First-principles data

- amorphous Ga2O3 (a-Ga2O3), Ga atom (with a share of the trapped electrons; neighbours O at 1.87, 1.89 and 1.89 Å; nearest metal Ga at 2.41 Å; 3.21 Å from the defect) at interstitial H (charge -1; as a hydroxyl; nearest metals Ga at 2.4 Å, Ga at 2.6 Å, Ga at 2.6 Å, Ga at 2.7 Å and Ga at 2.8 Å): LAK ΔSCF on r²SCAN geometries (remark: not checked against measurements; a learned potential made the glass; metals trap two of the electrons; includes a lasting rearrangement of the glass; without the cell's charged background, about 0.2 eV higher per unit of positive charge) ΔBE(Ga 2p) relative to the Ga mean in the defect-free film -0.78 eV
- Al2O3 on the As-terminated (001) face of In0.5Ga0.5As, Ga atom (bonded to 3 As at 2.45 to 2.57 Å and 1 S at 2.52 Å; bonded to the added S; 2.6 Å into the In0.5Ga0.5As from the interface) at an As dangling bond (backed by one As, one Ga and one In) with S in place of the As (charge 0; 1.3 Å into the In0.5Ga0.5As from the interface) in a stack: PBEsol ΔSCF on HSE06 geometries (remark: atoms' shifts narrowly missed their lab check; one small model of the interface; the alloy is an ordered stand-in) Ga 2p core-level shift relative to the same atom in the defect-free structure 0.09 eV, initial-state part of the defect-induced Ga 2p BE shift (same atom, with vs. without the defect) 0.03 eV, Ga 2p chemical shift due to final-state effects, relative to the same atom in the defect-free system 0.06 eV
- amorphous In-Ga-Zn oxide (In:Ga:Zn = 4:2:3), Ga atom (with a share of the trapped electrons; neighbours O at 1.90, 1.94 and 1.99 Å; nearest metal Zn at 2.68 Å; 1.66 Å from the defect) at an O vacancy holding one H (charge -1; as H on metal; the missing O was bonded to 1 In, 1 Ga and 2 Zn; nearest metals Zn at 1.6 Å, Ga at 1.7 Å, Zn at 2.0 Å, In at 2.6 Å and Zn at 3.2 Å): r²SCAN ΔSCF (remark: not checked against measurements; a learned potential made the glass; it may ionize in a larger cell; metals trap two of the electrons, and in HSE06 such forms are almost never as stable as charge +1; without the cell's charged background, about 0.2 eV higher per unit of positive charge) ΔBE(Ga 2p) relative to the Ga mean in the defect-free film -0.54 eV
- amorphous Al2O3/amorphous In3GaZn2O8 heterostructure, Ga atom (bonded to 3 O at 1.78 to 1.81 Å and 1 F at 1.90 Å; bonded to the added F; 0.9 Å into the amorphous In3GaZn2O8 from the interface) at an O vacancy with added F (charge +1; 1.2 Å into the amorphous In3GaZn2O8 from the interface) in a stack: HSE06 ΔSCF (remark: atoms' shifts narrowly missed their lab check; one small model of the interface) Ga 2p chemical shift from the average binding energy in the bulk-like region of the amorphous In3GaZn2O8 in the absence of the defect 0.38 eV
- germanium-I, gallium-sulfur pair (Ga_Ge–S_Ge), at the measured lattice, charge +1, atom: Ga with 3 Ge at 2.42 Å and 1 S at 2.60 Å, part of the defect: r²SCAN ΔSCF (remark: such values missed their lab check, which had only other elements; one k-point can split like atoms by about 0.3 eV) ΔE_B(Ga 2p) relative to Ga_Ge (q = -1) 1.03 eV, initial-state term of ΔE_B(Ga 2p) (reference: Ga on the Ge site, defect charge -1) 0.89 eV, final-state component of the Ga 2p CLS (vs. Ga_Ge with q = -1) 0.14 eV
- amorphous In-Ga oxide (In:Ga = 1:1), Ga atom (neighbours O at 1.85, 1.85 and 1.92 Å; H at 1.54 Å; nearest metal In at 3.04 Å; 1.54 Å from the defect) at interstitial H (charge -1; as H on metal; nearest metals Ga at 1.5 Å, Ga at 2.6 Å, Ga at 2.9 Å, In at 2.9 Å and Ga at 3.0 Å): LAK ΔSCF on r²SCAN geometries (remark: not checked against measurements; a learned potential made the glass; usually not the lowest form at this charge; includes a lasting rearrangement of the glass; without the cell's charged background, about 0.2 eV higher per unit of positive charge) ΔBE(Ga 2p) relative to the Ga mean in the defect-free film -0.46 eV
- amorphous 1:3:2 indium-gallium-zinc oxide, nearest metal to an H on metal at an O vacancy holding one H (charge -1; with two electrons trapped on metals): r²SCAN ΔSCF (remark: not checked against measurements; a learned potential made the glass; without the cell's charged background, about 0.2 eV higher per unit of positive charge; some sites may ionize in a larger cell; some sites include a lasting rearrangement of the glass; most sites are probably less stable than at charge +1) average Ga 2p chemical shift at 15 gallium sites from the mean gallium binding energy in the defect-free film -0.15 eV, minimum Ga 2p core-level binding-energy shift over 15 Ga sites (relative to the Ga mean in the defect-free film) -0.46 eV, Ga 2p BE shift vs. the defect-free film's Ga mean (highest of 15 sites occupied by Ga) 0.16 eV, Ga 2p core-level binding energy shift relative to the Ga average in the defect-free film, averaged over the 11 sites bonded to 3 O and 1 H -0.19 eV, Ga 2p core-level binding energy shift relative to the Ga average in the defect-free film, averaged over the 4 sites bonded to 4 O and 1 H -0.04 eV
- indium gallium oxide (amorphous, 3 In per 1 Ga), nearest metal to an H on metal at an O vacancy holding two H (charge 0): r²SCAN ΔSCF (remark: not checked against measurements; a learned potential made the glass) average Ga 2p chemical shift at 9 gallium sites from the mean gallium binding energy in the defect-free film -0.15 eV, minimum Ga 2p core-level binding-energy shift over 9 Ga sites (relative to the Ga mean in the defect-free film) -0.73 eV, Ga 2p BE shift vs. the defect-free film's Ga mean (highest of 9 sites occupied by Ga) 0.17 eV, Ga 2p ΔBE spread (1σ over the 9 selected sites that are Ga) 0.27 eV, Ga 2p core-level binding energy shift relative to the Ga average in the defect-free film, averaged over the 6 sites bonded to 3 O and 1 H -0.21 eV, Ga 2p core-level binding energy shift relative to the Ga average in the defect-free film, averaged over the 3 sites bonded to 4 O and 1 H -0.03 eV
- indium gallium oxide (amorphous, 1 In per 2 Ga), Ga atom (neighbours O at 1.79, 1.83, 1.86 and 1.90 Å; nearest metal Ga at 2.92 Å; 2.4 Å from the defect) at interstitial H (charge +1; as a hydroxyl; nearest metals Ga at 2.4 Å, Ga at 2.4 Å, Ga at 3.0 Å, Ga at 3.1 Å and In at 3.4 Å): LAK ΔSCF on r²SCAN geometries (remark: not checked against measurements; a learned potential made the glass; without the cell's charged background, about 0.2 eV higher per unit of positive charge) ΔBE(Ga 2p) relative to the Ga mean in the defect-free film 0.58 eV
- amorphous 3:2:1 indium-gallium-zinc oxide, Ga atom (neighbours O at 1.87, 1.93, 1.94 and 1.95 Å; H at 1.78 Å; nearest metal Ga at 3.02 Å; 1.78 Å from the defect) at an O vacancy holding two H (charge 0; as two H on metals; the missing O was bonded to 2 In, 1 Ga and 1 Zn; nearest metals Zn at 1.7 Å, Ga at 2.0 Å, In at 2.8 Å, In at 2.8 Å and In at 3.2 Å): LAK ΔSCF on r²SCAN geometries (remark: not checked against measurements; a learned potential made the glass; includes a lasting rearrangement of the glass) ΔBE(Ga 2p) relative to the Ga mean in the defect-free film -0.17 eV
- amorphous Ga-Zn oxide (Ga:Zn = 2:1), Ga atom (with a share of the trapped electrons; neighbours O at 1.90, 1.90 and 1.92 Å; nearest metal Ga at 2.46 Å; 3.9 Å from the defect) at an O vacancy holding one H (charge -1; as H on metal; the missing O was bonded to 2 Ga and 1 Zn; nearest metals Ga at 1.6 Å, Zn at 1.8 Å, Ga at 3.1 Å, Zn at 3.4 Å and Ga at 3.5 Å): r²SCAN ΔSCF (remark: not checked against measurements; a learned potential made the glass; metals trap two of the electrons; without the cell's charged background, about 0.2 eV higher per unit of positive charge) ΔBE(Ga 2p) relative to the Ga mean in the defect-free film -0.59 eV
- Al2O3-on-GaN heterostructure with (0001) substrate orientation, Ga atom (bonded to 2 O at 1.84 to 1.97 Å and 2 N at 1.94 to 1.95 Å; 2.1 Å from the defect's centre; 0.3 Å into the GaN from the interface at the Ga face (0001) of GaN) at interstitial H (charge +1; 1.3 Å into the GaN from the interface at the Ga face (0001) of GaN) in a stack: r²SCAN ΔSCF on HSE06 geometries (remark: atoms' shifts narrowly missed their lab check; one small model of the interface; the glass has partly ordered) E_B(Ga 2p) − ⟨E_B⟩(Ga 2p inside defect-free GaN) 1.20 eV
- Si3N4/Al0.25Ga0.75N (polar faces), Ga atom (bonded to 4 N at 1.92 to 1.95 Å; 2.2 Å from the defect's centre; 6.0 Å into the Al0.25Ga0.75N from the interface at the metal face (0001) of Al0.25Ga0.75N) at interstitial H (charge +1; 3.9 Å into the Al0.25Ga0.75N from the interface at the metal face (0001) of Al0.25Ga0.75N) in a stack: HSE06 ΔSCF (remark: atoms' shifts narrowly missed their lab check; one small model of the interface) E_B(Ga 2p) − ⟨E_B⟩(Ga 2p inside defect-free Al0.25Ga0.75N) 0.45 eV
- c-silicon, gold-gallium pair (Au_Si–Ga_Si), charge -2, atom: Ga with 3 Si at 2.38 to 2.39 Å and 1 Au at 2.61 Å, part of the defect: HSE06 ΔSCF on r²SCAN geometries (remark: such values missed their lab check, which had only other elements; one k-point can split like atoms by about 0.3 eV) ΔE_B(Ga 2p) relative to Ga_Si (q = -1) 0.35 eV
- amorphous 10:1:1 indium-gallium-zinc oxide, Ga atom (neighbours O at 1.80, 1.87, 1.87 and 1.88 Å; nearest metal In at 3.09 Å; 2.67 Å from the defect) at interstitial H (charge +1; as a hydroxyl; nearest metals In at 2.6 Å, Ga at 2.7 Å, In at 2.7 Å, In at 3.3 Å and In at 3.4 Å): HSE06 ΔSCF on r²SCAN geometries (remark: not checked against measurements; a learned potential made the glass; includes a lasting rearrangement of the glass; without the cell's charged background, about 0.2 eV higher per unit of positive charge) ΔBE(Ga 2p) relative to the Ga mean in the defect-free film 0.40 eV
- amorphous Ga-Zn oxide (Ga:Zn = 1:1), Ga atom (neighbours O at 1.84, 1.84 and 1.86 Å; H at 1.61 Å; nearest metal Zn at 2.85 Å; 1.52 Å from the defect) at an O vacancy holding one H (charge +1; as H on metal; the missing O was bonded to 2 Ga and 1 Zn; nearest metals Ga at 1.5 Å, Ga at 2.1 Å, Zn at 2.3 Å, Ga at 3.3 Å and Ga at 3.4 Å): LAK ΔSCF on r²SCAN geometries (remark: not checked against measurements; a learned potential made the glass; without the cell's charged background, about 0.2 eV higher per unit of positive charge) ΔBE(Ga 2p) relative to the Ga mean in the defect-free film 0.12 eV
- 3C-gallium phosphide, copper on the gallium site (Cu_Ga), charge -2, atom: Ga with 4 P at 2.32 to 2.38 Å, 3.8 Å from the defect: r²SCAN ΔSCF (remark: such values missed their lab check, which had only other elements; one k-point can split like atoms by about 0.3 eV) Ga 2p binding energy shift with respect to the pristine bulk -0.70 eV, initial-state term of ΔE_B(Ga 2p) (defective minus perfect crystal) -0.68 eV, final-state term of the Ga 2p CLS (referenced to the defect-free bulk) -0.02 eV
- indium gallium oxide (amorphous, 1 In per 5 Ga), Ga atom (with a share of the trapped electrons; neighbours O at 1.90, 1.96 and 1.96 Å; nearest metal Ga at 2.48 Å; 2.41 Å from the defect) at interstitial H (charge -1; as a hydroxyl; nearest metals Ga at 2.4 Å, Ga at 2.5 Å, In at 2.6 Å, Ga at 3.0 Å and Ga at 3.1 Å): r²SCAN ΔSCF (remark: not checked against measurements; a learned potential made the glass; metals trap two of the electrons, and in HSE06 such forms are almost never as stable as charge +1; without the cell's charged background, about 0.2 eV higher per unit of positive charge) ΔBE(Ga 2p) relative to the Ga mean in the defect-free film -0.28 eV
- amorphous In-Ga oxide (In:Ga = 2:1), Ga atom (neighbours O at 1.87, 1.89, 1.90 and 1.93 Å; H at 1.86 Å; nearest metal In at 3.12 Å; 1.86 Å from the defect) at an O vacancy holding one H (charge -1; as H on metal; the missing O was bonded to 2 In and 1 Ga; nearest metals Ga at 1.9 Å, In at 2.1 Å, In at 2.3 Å, In at 3.2 Å and Ga at 3.3 Å): HSE06 ΔSCF on r²SCAN geometries (remark: not checked against measurements; a learned potential made the glass; metals trap two of the electrons, and in HSE06 such forms are almost never as stable as charge +1; without the cell's charged background, about 0.2 eV higher per unit of positive charge) ΔBE(Ga 2p) relative to the Ga mean in the defect-free film -0.06 eV
- gallium zinc oxide (amorphous, 5 Ga per 1 Zn), Ga atom (with a share of the trapped electrons; neighbours O at 1.87, 1.88 and 1.93 Å; nearest metal Ga at 2.40 Å; 1.57 Å from the defect) at an O vacancy (charge 0; the missing O was bonded to 3 Ga; nearest metals Ga at 1.4 Å, Ga at 1.6 Å, Ga at 2.6 Å, Ga at 3.3 Å and Ga at 3.3 Å): HSE06 ΔSCF on r²SCAN geometries (remark: not checked against measurements; a learned potential made the glass; includes a lasting rearrangement of the glass) ΔBE(Ga 2p) relative to the Ga mean in the defect-free film -0.31 eV
- amorphous 2:1:2 indium-gallium-zinc oxide, Ga atom (neighbours O at 1.89, 1.92, 1.92 and 1.98 Å; H at 1.75 Å; nearest metal Ga at 2.98 Å; 1.75 Å from the defect) at interstitial H (charge -1; as H on metal; nearest metals Ga at 1.7 Å, In at 1.8 Å, Zn at 3.0 Å, In at 3.0 Å and Zn at 3.1 Å): HSE06 ΔSCF on r²SCAN geometries (remark: not checked against measurements; a learned potential made the glass; usually not the lowest form at this charge; includes a lasting rearrangement of the glass; without the cell's charged background, about 0.2 eV higher per unit of positive charge) ΔBE(Ga 2p) relative to the Ga mean in the defect-free film 0.00 eV
- amorphous InGaZnO4 (a-InGaZnO4), Ga atom (with a share of the trapped electrons; neighbours O at 1.89, 1.92 and 2.00 Å; nearest metal Zn at 2.60 Å; 1.37 Å from the defect) at an O vacancy holding one H (charge -1; as H on metal; the missing O was bonded to 2 Ga and 1 Zn; nearest metals Ga at 1.4 Å, Zn at 1.9 Å, Ga at 2.3 Å, Ga at 3.0 Å and Zn at 3.4 Å): HSE06 ΔSCF on r²SCAN geometries (remark: not checked against measurements; a learned potential made the glass; it may ionize in a larger cell; metals trap two of the electrons, and in HSE06 such forms are almost never as stable as charge +1; without the cell's charged background, about 0.2 eV higher per unit of positive charge) ΔBE(Ga 2p) relative to the Ga mean in the defect-free film -1.05 eV
- amorphous In-Ga-Zn oxide (In:Ga:Zn = 2:3:1), Ga atom (with a share of the trapped electrons; neighbours O at 1.91, 1.92 and 2.09 Å; nearest metal In at 2.82 Å; 2.26 Å from the defect) at an O vacancy holding one H (charge -1; as H on metal; the missing O was bonded to 1 In, 1 Ga and 1 Zn; nearest metals In at 1.8 Å, Zn at 2.1 Å, Ga at 2.3 Å, In at 3.2 Å and In at 3.3 Å): r²SCAN ΔSCF (remark: not checked against measurements; a learned potential made the glass; it may ionize in a larger cell; metals trap two of the electrons, and in HSE06 such forms are almost never as stable as charge +1; includes a lasting rearrangement of the glass; without the cell's charged background, about 0.2 eV higher per unit of positive charge) ΔBE(Ga 2p) relative to the Ga mean in the defect-free film -0.46 eV
- 4H-silicon carbide, boron-gallium pair (B_C–Ga_Si), 4H polytype, charge 0, on the C site with 4 Si at 1.89 Å and the Si site with 4 C at 1.89 to 1.90 Å, atom: Ga with 3 C at 1.96 Å and 1 B at 2.30 Å, part of the defect: PBEsol ΔSCF on r²SCAN geometries (remark: such values missed their lab check, which had only other elements) ΔE_B(Ga 2p) relative to Ga_Si (q = -1) 0.93 eV
- amorphous HfO2 on amorphous InGaZn4O7, Ga atom (bonded to 3 O at 1.92 to 1.99 Å and 1 Hf at 3.13 Å; 1.5 Å from the defect's centre; 0.5 Å into the amorphous InGaZn4O7 from the interface) at an O vacancy (charge 0; 0.6 Å into the amorphous InGaZn4O7 from the interface) in a stack: r²SCAN ΔSCF on HSE06 geometries (remark: atoms' shifts narrowly missed their lab check; one small model of the interface) Ga 2p chemical shift from the average binding energy in the bulk-like region of the amorphous InGaZn4O7 in the absence of the defect -0.97 eV
- Al2SiO5 on GaN(0001), Ga atom (bonded to 4 N at 1.86 to 1.98 Å; 1.9 Å from the defect's centre; 1.7 Å into the GaN from the interface at the N face (000-1) of GaN) at an N dangling bond (backed by three Ga) (charge -1; 1.1 Å into the GaN from the interface at the N face (000-1) of GaN) in a stack: HSE06 ΔSCF (remark: atoms' shifts narrowly missed their lab check; one small model of the interface) E_B(Ga 2p) − ⟨E_B⟩(Ga 2p inside defect-free GaN) -0.80 eV